First-principles data

Task: estimate the PBE0-D3(BJ)//ωB97X-D3(BJ) result for the gas-phase dissociative ionization e⁻ + Zr(vinyl)(NMe2)3 → Zr(NMe2)3 + C2H3⁺ + 2 e⁻ (remark: not checked against measurements).
Answer: thermodynamic energy threshold E_thr at 0 K 12.15 eV

Task: estimate the RPBE on r2SCAN geometries result for Cr on Ti's site in Ti2N in P42/mnm (rich limits set by the pure elements or spontaneous vacancies, ignoring other compounds) (remark: not checked against measurements).
Answer: defect formation energy of dissolved Cr, Ti-rich chemical potentials, bulk Cr reference 1.50 eV and defect formation energy of dissolved Cr, N-rich chemical potentials, bulk Cr reference -0.27 eV

Q: What does PBEsol on HSE06 geometries give for Co on Mg's site in MgO in Fm-3m (charge +2, spin 1/2, about D3d symmetry, nucleus: Mg with 6 O at 2.07 to 2.13 Å, 2.99 Å from the atom with the most spin, mean of 12 alike) (remark: a mean over unlike nuclei or directions; another electronic state than HSE06's; the isotropic part lacks core polarization)?
A: The A_iso(²⁵Mg) is -0.37 MHz and the axial component b of the ²⁵Mg hyperfine tensor (A_∥ = A_iso + 2b) is -0.23 MHz.

Q: What does transition-state theory with Eckart tunneling on PW6B95-D3(BJ)//ωB97X-D3(BJ) give for the gas-phase reaction Ru(cyclo[CHCHCHCHN])(EtCp) + Si(OH)3(Si(OH)3) → Ru(Si(OH)3)(EtCp) + Si(OH)3(cyclo[NCHCHCHCH]) (second reactant: a molecular model of an oxygen vacancy, which is an Si-Si bond; surface modeled: silica) (remark: not checked against measurements; in ωB97M-V at 300 °C it's limited by the products' separation, so only an upper bound; the new group bends back onto the metal, which a surface may not allow; another of the model's groups binds in the highest saddle, which may lie too low)?
A: The log10 of the high-pressure-limit rate constant (cm³ molecule⁻¹ s⁻¹) at 100 °C is -28.5, the log10 of the high-pressure-limit rate constant (cm³ molecule⁻¹ s⁻¹) at 200 °C is -24.3, the log10 of the high-pressure-limit rate constant (cm³ molecule⁻¹ s⁻¹) at 300 °C is -21.6 and the log10 of the high-pressure-limit rate constant (cm³ molecule⁻¹ s⁻¹) at 400 °C is -20.5.

Task: estimate the hybrid DFT (HSE06) result for Au on Si's site next to interstitial Fe in diamond cubic Si in Fd-3m (charge -1, spin 2, about Cs symmetry, nucleus: Fe with 9 Si at 2.41 to 2.88 Å and 1 Au at 2.53 Å, part of the defect and with the most spin) (remark: transition-metal guests' couplings missed their lab check; the ground state is unsure; the orbital term is left out, and may be large).
Answer: ⁵⁷Fe hyperfine coupling constant A_1 (principal values A_1, A_2, A_3 in order of increasing magnitude) -1.96 MHz, ⁵⁷Fe hyperfine coupling constant A_2 (principal values A_1, A_2, A_3 in order of magnitude) -7.14 MHz, principal ⁵⁷Fe hyperfine coupling constant of largest magnitude -9.35 MHz and core contribution to A_iso(⁵⁷Fe) -24.2 MHz

Task: estimate the HISS result for a Si monovacancy near the interface between Al2O3 and Si(001) (d = 4.6 Å into Si, interface 1, upper Si (001)/Al2O3, 4 Si neighbours bonded to the site, E_F = VBM(Si), referenced to Si) (remark: one site in one model; a nearby site is lower; a lower state of another sort isn't counted; includes a wider rearrangement of the stack; not converged with the cell's size; not checked against measurements).
Answer: formation energy of the 0 charge state 3.80 eV and formation energy of the -1 charge state 5.18 eV

Q: What does rev-vdW-DF2 give for the reaction Ni(iPr-amd)2* → Ni(iPr-amd)* + iPr-amd* on Al/Ni-terminated NiAl(110) precovered with 7.3 CH3 per nm² (1.64 nm² cell, iPr-amd: N,N'-diisopropylacetamidinate) (remark: this method missed its lab check on clean surfaces' barriers; the barrier may be too high, as the path starts above the reactants' lowest state; the clean surface was searched harder than the layer; only an estimate, as no saddle converged; it binds differently on the clean surface)?
A: The ΔE_a,app (covered − clean), with gas-phase reference states is 3.50 eV.

Task: estimate the r2SCAN on r2SCAN+rVV10 geometries result for an M-phase (P21/c) Hf0.5Zr0.5O2 (-111) film with 5 layers of metal ions and vacuum on both sides (alternating Hf and Zr planes, 4 O replaced by NH per 44 Å² cell on each surface) (remark: not checked against measurements; sensitive to the arrangement of H).
Answer: absolute value of the vacuum-level discontinuity across the film 0.02 eV

Q: What does r2SCAN-D4//ωB97X-D3(BJ) give for the reactant-complex minimum on the gas-phase potential energy surface for the protolysis TaI5 + CH3CH(CH3)OH → Ta(CH3CH(CH3)O)I4 + HI (spin multiplicity 1) (remark: not checked against measurements)?
A: The relative enthalpy at 298 K (vs. separated reactants) is -77.8 kJ mol⁻¹.

Q: What does r2SCAN ΔSCF on HSE06 geometries give for an O atom (bonded to 2 Si at 1.62 to 1.64 Å with an angle of 167°; 5.4 Å from the defect's centre; 0.5 Å into the amorphous Si4O5N2 from the interface) at an N vacancy (charge 0; spin moment 1 μB; 1.6 Å into the amorphous Si4O5N2 from the interface) in a stack of Si4O5N2 on Si(001) (remark: atoms' shifts narrowly missed their lab check; one small model of the interface; the mean of any spin-split line; the carrier is trapped on other atoms nearby)?
A: The O 1s XPS peak shift toward higher binding energy from the average position inside the amorphous Si4O5N2 before the defect is introduced is -0.94 eV.

Task: estimate the hybrid DFT (HSE06) result for manganese substituting for boron in c-BN (charge -1, spin 5/2, about Td symmetry, nucleus: B with 4 N at 1.56 to 1.57 Å, 4.42 Å from the atom with the most spin, mean of 12 alike) (remark: in a test radical the isotropic part was over 25% off the all-electron value).
Answer: isotropic ¹¹B hyperfine coupling constant 0.02 MHz and axial part b of the boron-11 hyperfine tensor (where A∥ = a + 2b) 0.27 MHz

Task: estimate the RPBE//rev-vdW-DF2 result for atomic I coadsorbed with 9.8 preadsorbed CO per nm² on Ru(0001) (surface cell area 1.02 nm²) (remark: the same calculation in rev-vdW-DF2 missed its lab check on clean surfaces).
Answer: adsorption energy, with more negative values meaning stronger binding -1.75 eV and ΔE_ads relative to the clean surface (positive = weaker adsorption) 1.23 eV

Task: estimate the HSE06 on r2SCAN geometries result for an O atom (bonded to 3 In and 1 Zn; 3.69 Å from the defect) at an O vacancy with one H 3.6 Å away (charge -1; as H on metal; the missing O was bonded to 2 In and 1 Zn; the metals nearest to the vacant site are In at 1.6 Å, In at 2.1 Å, In at 2.2 Å, Zn at 2.6 Å and Zn at 3.1 Å) in amorphous oxide with a metal composition of In:Ga:Zn = 3:1:1 (remark: such values missed their lab check; a learned potential made the glass; it may ionize in a larger cell; metals trap two of the electrons, and in HSE06 such forms are almost never as stable as charge +1).
Answer: ¹⁷O quadrupole coupling C_Q (eQV_zz/h) 3.22 MHz

Task: estimate the RPBE on r2SCAN geometries result for vacancy-mediated migration of nickel in TiSi2 in Cmcm (on the Si site, paired with a V_Si, axes a < c < b) (remark: the same calculation in r2SCAN missed its lab check).
Answer: activation energy of diffusion at a fixed vacancy concentration 1.47 eV

Task: estimate the DD-r2SCAN result for F on O's site next to Sn on Si's site in alpha-quartz SiO2 in P3221 (net spin 1 μB at charge 0 and 0 μB at charge -1, in a metastable form at charge 0) (remark: it has rearranged away from the named sites; one vibration describes it poorly; such values missed their lab check).
Answer: S (q = 0, from the q = -1 geometry) 61, 1D effective phonon energy ħΩ, charge 0, 0/-1 CCD 19 meV, S (q = -1, from the q = 0 geometry) 68, 1D effective phonon energy ħΩ, charge -1, 0/-1 CCD 21 meV, full width at half maximum of the emission band at 0 K for electron capture at charge 0 0.58 eV and free-to-bound emission linewidth at 0 K (hole capture in charge state -1) 0.55 eV

Task: estimate the r2SCAN+rVV10 result for the reaction Ga(CH3)3(g) → Ga(CH3)2* + CH3* (dissociative adsorption; Ga(CH3)2 goes to the As atom and CH3 to the Ga atom) at two bonded surface atoms (bare Ga and bare As) on GaAs (111)A (clean, 2x2 reconstruction) (1.66 nm² surface cell) (remark: not checked against measurements).
Answer: adsorption energy before reaction (negative if bound) -0.67 eV and reaction energy relative to the separated reactants -1.23 eV

Q: What does RPBE//rev-vdW-DF2 give for the reaction SiH3CH3* → CH3* + SiH3* on the Ni/Si termination of NiSi(111) precovered by PF3 at 2.6 per nm² (surface cell area 1.16 nm²) (remark: the reactant is unbound in this method, so this means little)?
A: The forward barrier E_a,fwd, referenced to the adsorbed reactant is 1.84 eV.

Task: estimate the PBE0-D3(BJ)//ωB97X-D3(BJ) result for gas-phase Si2H6 activation by RhH(PF3)3 through oxidative addition to yield RhH(SiH3)2(PF3)3 (remark: the same calculation in ωB97M-V missed its lab check on activation energies).
Answer: H(TS) − H(separated reactants) at 298 K on the singlet (S = 0) surface -7.0 kJ mol⁻¹

Task: estimate the RPBE//r2SCAN+rVV10 result for the etch step CH3Cl(g) → CH3 (on 1 Ge) + Cl (on 1 Ge) (CH3Cl breaking its C-Cl bond) on bare Ge(111), with adatoms and rest atoms (2×2) (1.66 nm² cell) (remark: not checked against measurements).
Answer: reactant adsorption energy (negative if bound) 0.16 eV and reaction energy from separated reactants to product -1.40 eV

Task: estimate the HSE06 ΔSCF on r2SCAN+rVV10 geometries result for an F atom (in a molecule with no bond to the surface; bonded to Xe; accepting an H bond from O; one of 2 alike) of intact adsorbed XeF2 on InGaZnO4 (amorphous, 6.9 surface OH per nm²) (adsorbed at a surface density of 0.86 × 10¹⁴ per cm²) (remark: not checked against measurements; one small patch, and a learned potential made the glass; the surface is metastable, as it has a lower form; at best metastable, as a reacted form is lower; less sure, as electrons probably drifted into a level that the hole pulls down; a charge-transfer final state, so the main line may lie higher).
Answer: E_B(F 1s) − E_B(F 1s, F bonded to Xe in XeF2 gas) -1.19 eV

Q: What does DFT (r2SCAN) give for bulk AlSb (F-43m) in which S substitutes for 6.25% of the Sb (N_S = 1.1×10²¹ cm⁻³) (periodically arranged neutral impurities, cell dimensions from r2SCAN+rVV10 for the undoped crystal, no spin-orbit interaction) (remark: not checked against measurements; its carriers are neither clearly free nor bound)?
A: The E_c(L) − E_CBM in the undoped host is 0.229 eV and the Γ-valley offset from the conduction band edge in the undoped material is 0.626 eV.

Q: What does DD-PBE0 on HSE06 geometries give for Zr on La's site next to a vacancy of O in hexagonal La2O3 in P-3m1 (charge 0, spin 1/2, on the O site with 4 La at a mean 2.39 Å, about Cs symmetry, nucleus: La with 6 O at 2.34 to 2.78 Å, 3.76 Å from the atom with the most spin) (remark: this charge is never the stable one)?
A: The site spin magnetisation (Voronoi-cell integration) is 0.098 electrons.

Task: estimate the DFT (PBEsol) result for monoclinic (P21/c) Hf0.5Zr0.5O2 with Tm on 12.5% of the cation sites and compensating vacancies on 3.12% of the O sites (stress-free, one quasi-random Hf14Zr14Tm4O62 cell) (remark: not checked against measurements).
Answer: E − E_Pca2_1 -30.9 meV per formula unit

Task: estimate the hybrid DFT (HSE06) result for titanium substituting for aluminum in zinc-blende AlAs in F-43m (spin-polarized, total moment 0 μB at charge state +1 and 1 μB at charge state 0) (remark: such barriers missed their lab check, and real ones can be far lower).
Answer: classical barrier for electron capture at charge state +1 (configuration-coordinate diagram) 2.48 eV, Marcus activation energy for electron capture by the defect in charge state +1 2.16 eV, classical hole capture barrier at charge 0 from the configuration coordinate diagram 0.32 eV and Marcus barrier for hole capture in charge state 0 0.30 eV